Crystal, Case, Method, Remark, Result
bare Si(100) slab with p(2×2) dimer buckling, "surface Si atom (bonded to 3 Si, and to Ti of the adsorbate; 0.2 Å below the adsorbate-free surface's top heavy atom) beside the adsorbed product of the step Ti(NMe2)4 → Ti(NMe2)3* + NMe2*, θ = 0.85 nm⁻²", r²SCAN on r²SCAN+rVV10 geometries, the product may have lower forms, "Bader charge of Si (ground state) -0.22 e; Bader charge of Si (with the core hole, counting its charge) -1.38 e"
Si atom inserted into amorphous W64B20N16, "initial guess: largest voids, structure relaxed, mean across sites", r2SCAN, a learned potential made the glass, Bader charge of Si (at rest) 0.56 e; Bader volume of Si (at rest) 11.1 Å³; magnetic moment of Si (at rest) 0 μB; distance from Si to its nearest atom (at rest) 1.96 Å
hydroxylated w-ZnO(0001) with a bridging OH coverage of 5.6 nm⁻², "Si atom (bonded to 2 H and 2 I, and to O of the surface) of intact adsorbed SiH2I2, θ = 0.92 nm⁻²", r²SCAN on r²SCAN+rVV10 geometries, "the slab has an unscreened polarization field; at best metastable, as a reacted form is lower; a bond of the surface opens", "Bader charge of Si (ground state) 2.50 e; Bader charge of Si (with the core hole, counting its charge) 1.61 e; adsorbate's gain of Bader electrons with the core hole (which overstates the charge transfer) 0.30"
uncovered (110) face of molybdenum, "Si atom (bonded to F and 3 C) of intact adsorbed SiMe3F, θ = 0.89 nm⁻²", r²SCAN on r²SCAN+rVV10 geometries, "at best metastable, as a reacted form is lower", Bader charge of Si (ground state) 2.90 e